Calculated properties

Task: estimate the HSE12s result for Sr2BiSbO4BrCl in Pm (at 4 gigapascals).
Answer: calculated band gap 4.46 eV

Task: estimate the PET-MAD-S 1.6 (machine-learned potential) result for Cu2CoS3 in Pmmn.
Answer: volume per atom 17.3 Å^3/atom